Calculated properties

According to a mean-field microkinetic model on r2SCAN+rVV10//rev-vdW-DF2 (worse than guessing on published processes), Ru thermal ALD on Ru(10-11) with Ru(Me-amd)2(CO)2 as the precursor and H2O as the co-reactant (doses: 10 Pa for 2 s then 100 Pa for 10 s, with 5 s purges, Me-amd: N,N'-dimethylacetamidinate) (remark: this model missed its lab check; the precursor already loosens a ligand as it lands; the model has no sink for the precursor's carbon, so any that stays limits growth; no growth of Ru, with solid C favoured; that may be false, as this functional puts deposition too far uphill) has a net areal density of Ru atoms added per cycle at 100 °C of 0.00 atoms/nm².